Simulation summary

an In vacancy near the interface of Al2O3 on As-terminated In0.5Ga0.5As(001), 2.3 Å into the In0.5Ga0.5As from interface 2, the lower As-terminated (001) face of In0.5Ga0.5As against Al2O3, at a site bonded to 4 As; DFT-HSE06 (remark: one site in one model; one charge is only metastable; the defect moves or rebonds away from this site; this method missed its lab check); trap energy ET − Ev in In0.5Ga0.5As band-edge reference, vertical transition 0 → +1: 0.37 eV; relaxation energy after the vertical transition from charge 0 to +1: 0.49 eV; configuration coordinate displacement ΔQ for the +1/0 transition: 6.9 amu^½ Å